r2SCAN meta-GGA predicts that CdZnTe2 (Aem2, #39) has a ΔE_f of -0.56 eV/atom.
DFT (PBEsol) predicts that NbWCo9Cu (R3m, #160) has a ΔE_f of 0.00 eV/atom.